Computed values

tetragonal Sr3MgIn2 (P4/mmm)
functional: PET-OMat-S (machine-learned potential)
remark: doubtful: it relaxed to a cell whose proportions differ from the given one's by over 8%
lowest zone-center optical phonon frequency (negative if imaginary): 51.10 cm^-1

In2Ga2Te5S (Cm)
functional: rev-vdW-DF2
volume per atom: 30.8 Å^3/atom